Computed values

[GGA-PBEsol] intermetallic Zr2VTa [No. 166] (remark: not the ground state): bulk modulus = 124 GPa
[PET-MAD-S 1.6 (machine-learned potential)] intermetallic BaSrCu [No. 107]: bulk modulus = 19 GPa
[r²SCAN] intermetallic TaIrCuAl [No. 216]: bulk modulus = 226 GPa
[HSE06] intermetallic AgZr2Sn [No. 139]: bulk modulus = 112 GPa